reactant complex of the gas-phase reaction HfCpCl3 + Si(NH2)(OSiH3)3 → Hf(NHSi(OSiH3)3)Cl3 + CpH, singlet; second reactant: a molecular model of an amino group on oxide; surface modeled: silicon oxynitride by ωB97X-D3(BJ) -> Hf-C distance (bond that the reaction breaks) 2.49 Å, Hf-C Mayer bond order (bond that the reaction breaks) 1.91, H-N distance (bond that the reaction breaks) 1.01 Å, H-N Mayer bond order (bond that the reaction breaks) 0.88, Hf-N distance (bond that the reaction forms) 2.39 Å, Hf-N Mayer bond order (bond that the reaction forms) 0.51
gas-phase reaction HfCp2Cl2 + SiH3NHSiH3 → Hf(N(SiH3)2)CpCl2 + CpH, second reactant: a molecular model of an imide bridge; surface modeled: silicon nitride by ωB97X-D3(BJ) -> Hf-C distance (reacting bond in the first reactant) 2.48 Å, Hf-C Mayer bond order (reacting bond in the first reactant) 1.80, Hirshfeld charge on the Hf in the first reactant 0.51 e, H-N distance (reacting bond in the second reactant) 1.01 Å, H-N Mayer bond order (reacting bond in the second reactant) 0.91
the transition state of the gas-phase reaction Hf(CH3)2Cp2 + Si(OH)(OSiH3)3 → Hf(CH3)Cp2(OH) + Si(CH3)(OSiH3)3, singlet path; second reactant: a molecular model of a lone silanol; surface modeled: silica by ωB97X-D3(BJ) -> Hf-C distance (breaking bond) 2.49 Å, Hf-C Mayer bond order (breaking bond) 0.68, Si-O distance (breaking bond) 1.68 Å, Si-O Mayer bond order (breaking bond) 1.00, Hf-O distance (forming bond) 2.24 Å, Hf-O Mayer bond order (forming bond) 0.35
gaseous Hf(vinyl)Cl3 by PBE0-D3(BJ) -> Hf-C distance (centre to ligand) 2.157 Å, Hf-Cl distance (centre to ligand) 2.311 Å, intrinsic atomic orbital charge on the central Hf 1.28 e, Bader charge on the central Hf 2.38 e
the gas-phase reaction HfCpCl3 + Si(NH2)4 → Hf(NHSi(NH2)3)Cl3 + CpH, second reactant: a molecular model of an amino group; surface modeled: silicon nitride by ωB97X-D3(BJ) -> Hf-C distance (reacting bond in the first reactant) 2.47 Å, Hf-C Mayer bond order (reacting bond in the first reactant) 1.82, Hirshfeld charge on the Hf in the first reactant 0.56 e, H-N distance (reacting bond in the second reactant) 1.01 Å, H-N Mayer bond order (reacting bond in the second reactant) 0.95
the gas-phase reaction Hf(CH3)2Cp2 + Si(NH2)4 → Hf(NHSi(NH2)3)(CH3)Cp2 + CH4, second reactant: a molecular model of an amino group; surface modeled: silicon nitride by ωB97X-D3(BJ) -> Hf-C distance (reacting bond in the first reactant) 2.25 Å, Hf-C Mayer bond order (reacting bond in the first reactant) 1.07, Hirshfeld charge on the Hf in the first reactant 0.53 e, H-N distance (reacting bond in the second reactant) 1.01 Å, H-N Mayer bond order (reacting bond in the second reactant) 0.95
reactant complex of the gas-phase reaction HfCp2Cl2 + Si(NH2)4 → Hf(NHSi(NH2)3)CpCl2 + CpH, singlet; second reactant: a molecular model of an amino group; surface modeled: silicon nitride by ωB97X-D3(BJ) -> Hf-C distance (bond that the reaction breaks) 2.49 Å, Hf-C Mayer bond order (bond that the reaction breaks) 1.89, H-N distance (bond that the reaction breaks) 1.02 Å, H-N Mayer bond order (bond that the reaction breaks) 0.88, Hf-N distance (bond that the reaction forms) 2.38 Å, Hf-N Mayer bond order (bond that the reaction forms) 0.51
product complex of the gas-phase reaction HfCpCl3 + Si(OCH3)(OSiH3)3 → Hf(OSi(OSiH3)3)Cl3 + cyclo[CH(CH3)CHCHCHCH], singlet; second reactant: a molecular model of a methoxy group; surface modeled: silica by ωB97X-D3(BJ) -> Hf-C distance (bond that the reaction breaks) 2.81 Å, Hf-C Mayer bond order (bond that the reaction breaks) 0.40, C-O distance (bond that the reaction breaks) 3.20 Å, C-O Mayer bond order (bond that the reaction breaks) 0.00, Hf-O distance (bond that the reaction forms) 1.95 Å, Hf-O Mayer bond order (bond that the reaction forms) 0.99
the gas-phase reaction Hf(CH3O)(MeCp)2(CH3) + cyclo[NHSiH2NHSiH2] → Hf(cyclo[NSiH2NHSiH2])(CH3O)(MeCp)(CH3) + MeCpH, second reactant: a molecular model of a silazane ring of two Si; surface modeled: silicon nitride; MeCpH: 1-methylcyclopentadiene by ωB97X-D3(BJ) -> Hf-C distance (reacting bond in the first reactant) 2.50 Å, Hf-C Mayer bond order (reacting bond in the first reactant) 1.63, Hirshfeld charge on the Hf in the first reactant 0.56 e
transition state of the gas-phase reaction Hf(CH3)2Cp2 + cyclo[OSiH2OSiH2] → Hf(OSiH2OSiH2(cyclo[CHCHCHCHCH]))(CH3)2Cp, singlet path; second reactant: a molecular model of a siloxane ring of two Si; surface modeled: silica by ωB97X-D3(BJ) -> Hf-C distance (breaking bond) 2.58 Å, Hf-C Mayer bond order (breaking bond) 0.67, Si-O distance (breaking bond) 1.89 Å, Si-O Mayer bond order (breaking bond) 0.58, Hf-O distance (forming bond) 2.13 Å, Hf-O Mayer bond order (forming bond) 0.52
the transition state of the gas-phase reaction HfCp2Cl2 + SiH(OSiH3)3 → Hf(Si(OSiH3)3)CpCl2 + CpH, singlet path; second reactant: a molecular model of a hydride; surface modeled: silica by ωB97X-D3(BJ) -> Hf-C distance (breaking bond) 2.58 Å, Hf-C Mayer bond order (breaking bond) 1.13, H-Si distance (breaking bond) 2.09 Å, H-Si Mayer bond order (breaking bond) 0.12, Hf-Si distance (forming bond) 2.74 Å, Hf-Si Mayer bond order (forming bond) 0.78
gaseous HfEt(NMe2)2⁻, singlet, anion of: bis(dimethylamido)(ethyl)hafnium by ωB97X-D3(BJ) (remark: more diffuse functions might bind the anion more) -> Hf-C distance (center to ligand) 2.255 Å, Hf-N distance (center to ligand) 2.063 Å, smallest C-Hf-N angle 112 degrees, largest C-Hf-N angle 123 degrees, N-Hf-N angle 125 degrees